Computed values

* thermal Rh ALD on Rh(211) using Rh(EtCp)(chd) and O3, doses: 10 Pa for 2 s then 100 Pa for 10 s, with 5 s purges, chd: 1,3-cyclohexadiene: a mean-field microkinetic model on optB88-vdW//rev-vdW-DF2 (worse than guessing on published processes) (remark: this model missed its lab check; every site acts as a step edge in the model; the precursor already loosens a ligand as it lands; the model has no sink for the precursor's carbon, so any that stays limits growth; crowding rests on a rough rule; saturation is unsure, as dense layers rebuild the surface; no growth of Rh, with solid RhO2 favoured; that may be false, as this functional puts deposition too far uphill) net growth per cycle (GPC) of Rh at 100 °C 0.00 atoms/nm²